Calculated properties

| Compound | Functional | Remark | Base-10 logarithm of the desorption rate constant in s⁻¹ at 200 °C | Base-10 logarithm of the desorption rate constant in s⁻¹ at 300 °C | Base-10 logarithm of the desorption rate constant in s⁻¹ at 400 °C |
|---|---|---|---|---|---|
| SiH3CH2CHCH2 adsorbed on Ni-terminated δ-Ni2Si(100) (axes b < a < c) | detailed balance with unit sticking on rev-vdW-DF2 | this method missed its lab check on binding energies | -10.2 | -5.1 | -1.5 |